{"formula": "YScAlN₃", "sg": "No. 156", "case": "+1% (0001) biaxial strain", "xc": "DFT (PBEsol)", "remark": "without LO-TO splitting", "top optical phonon [cm⁻¹]": 648}